First-principles data

Ag2F3 in R-3c, no. 167
functional: r²SCAN
volume: 15.2 Å3/atom

Al2GaScN4 in Cm, no. 8, 10 GPa
functional: SevenNet-l3i5 (machine-learned potential)
volume: 11.3 Å3/atom